First-principles data

According to RPBE, Co2MoHfSi2 (space group Pmn21) (remark: −1.14 eV on another face) has a NH2 adsorption energy using the revised PBE functional of Hammer, Hansen and Nørskov of -0.81 eV.